DFT results

SrBiPO6 (No. 149) / r²SCAN / electron band mass 0.49 m₀
Zr2Hf2PtSe10 (No. 156) / r²SCAN+rVV10 / electron band mass 0.51 m₀